At the DFT (PBEsol) level, Cd2 Mg6 Se9 Te3 Zn4 (Pm, #6) shows an average Se-site bond length (4 nearest neighbors) of 2.561 Å.
At the DFT (r2SCAN) level, Cu2CdSiSe2Te2 (C2) shows an average Se-site bond length (4 nearest neighbors) of 2.468 Å.
At the r²SCAN+D3(BJ) level, SeO2 (C2/c) shows an average Se-site bond length (4 nearest neighbors) of 1.864 Å.
According to DFT (r2SCAN), InBiSe2 (C2/c) has an average Se-site bond length (4 nearest neighbors) of 2.782 Å.